Computed values

[OFR2] Co2B (Pnma, orthorhombic) (remark: doubtful: it includes the strain energy of another functional's geometry): formation energy per atom = -0.2 eV/atom
[mBJ] Mg4SSe2Te (Fmm2): strong-absorption onset (α = 10 μm⁻¹) = 4.750 eV, reflectance R at λ = 589 nm = 12.87 %, refractive index at 589 nm = 2.119, k at 589 nm = 0.000, refractive index at 193 nm = 2.380, k at 193 nm = 1.712
[r2SCAN] V4TaC5 (I4/m, tetragonal): ρ_calc = 7.829 g/cm3, nearest-neighbor distance averaged over all atoms = 2.049 Å, a = 6.677 Å, c lattice constant = 4.232 Å, average distance from the V site to its 6 nearest neighbors = 2.106 Å
[r2SCAN+D3(BJ)] C20H14F4O4 (P-1, triclinic), under 2 GPa: wavenumber of the lowest-lying optical phonon at the Brillouin zone centre (negative if imaginary) = 44.82 1/cm
[r2SCAN] TlSr2BiO5 (Immm): average electron effective mass = 1.42 m0
[MN15] KrF3 (P21/c, monoclinic), under 1.5 GPa: calculated minimum direct energy gap = 6.692 eV
[r2SCAN] Ta4Mo3Ir (Pmmm, orthorhombic), under biaxial strain of +2.4% in the (001) plane, other dimensions fixed: nearest-neighbor distance averaged over all atoms = 2.786 Å, min. Ta–1NN distance = 2.759 Å, longest Ta bond length in the first coordination shell = 2.847 Å
[SG4] TiPtAu7 (Imm2, orthorhombic) (remark: doubtful: it relaxed to a cell whose proportions differ from the given one's by over 8%): N(E) within ~0.2 eV of EF = 0.795 states/eV per atom
[optPBE-vdW] LiSeAsTe (Cm, monoclinic): formation energy per atom = -0.4 eV/atom
[PBEsol] VTe (Cmcm, orthorhombic), +2% biaxial strain parallel to (001): highest spin moment of any atom = 1.761 μ_B, energy relative to the unstrained structure = 4.926 meV/atom, average in-plane normal stress (+ tensile, − compressive) = 2.027 GPa
[PBEsol] Co2Pt2Ni3Al7 (P4/mmm, tetragonal): formation energy per atom = -0.7 eV/atom
[r2SCAN+D4] C12H12Br2Cl2CuN2 (P-1, triclinic), +1.5% biaxial strain parallel to (001): calculated band gap = 1.3 eV
[WC] CdNbF6 (Fm-3m) (remark: doubtful: the average over energy may be far from the value at the Fermi level itself, and can even change the other way): N(E) within ~0.2 eV of EF = 1.956 states/eV per atom
[HSE06] U2BiN2 (I4/mmm), +2.4% biaxial strain in the (001) plane, other dimensions held: N(E) within ~0.2 eV of EF = 0.511 states/eV per atom, spin polarization P close to the Fermi level = 58.62 %, highest spin moment of any atom = 1.464 μ_B
[HSEsol] Ge2BiSbTe5 (P1, triclinic): calculated band gap = 0.2 eV
[r2SCAN] beta-ZrSi (Cmcm, orthorhombic): N(E) within ~0.2 eV of EF = 0.256 states/eV per atom, mean Fermi velocity ⟨vF⟩ = 5.066 10⁵ m/s
[r2SCAN-L] RhNiAl2 (Pmma, orthorhombic): N(E) within ~0.2 eV of EF = 0.451 states/eV per atom
[TPSS] RuTi2O6 (P312, trigonal): N(E) within ~0.2 eV of EF = 0.321 states/eV per atom, spin polarization P close to the Fermi level = -87.17 %, highest spin moment of any atom = 1.281 μ_B
[PBEsol] LaCoAs2 (P4/nmm, tetragonal): formation energy per atom = -0.9 eV/atom
[HSE06] TaWN2 (Imm2, orthorhombic): N(E) within ~0.2 eV of EF = 0.288 states/eV per atom
[HISS] AuAlSnSe4 (I-4): θD^el = 198.1 K
[r2SCAN] B7NP6 (I-4m2, tetragonal): average electron effective mass = 0.34 m0
[PET-OMat-S (machine-learned potential)] Ag4Sn (R-3m, rhombohedral): formation energy per atom = 0.1 eV/atom
[r2SCAN] Cd6Be2Se5Te3 (P3m1, trigonal): hole conductivity effective mass (directional harmonic mean) = 0.309 m0
[LDA] Ta3Mo5 (R32): calculated band gap = 0.0 eV
[r2SCAN] IrPt5 (C2/m, monoclinic): volume per atom = 15 Å³/atom
[r2SCAN+D3(BJ)] Mo2SSe3 (P3m1, trigonal), +1.5% biaxial strain parallel to (0001): wavenumber of the lowest-lying optical phonon at the Brillouin zone centre (negative if imaginary) = 27.03 1/cm
[r2SCAN] Pb2ZnHgTe4 (Cmmm, orthorhombic): volume per atom = 32 Å³/atom
[MS-B86bl] Mn5Ga (Cmmm, orthorhombic), +1% biaxial strain parallel to (001) (remark: doubtful): total magnetic moment per atom = 0.4 μB/atom
[HSE06] CaMgZn2Al2 (P-3m1, trigonal): N(E) within ~0.2 eV of EF = 0.280 states/eV per atom
[r2SCAN] ZrCdAl2 (P4/mmm, tetragonal): formation energy per atom = -0.4 eV/atom
[r2SCAN] Ca3Al3Si2NbO14 (P321, trigonal) (remark: doubtful): hole conductivity effective mass (directional harmonic mean) = 3.042 m0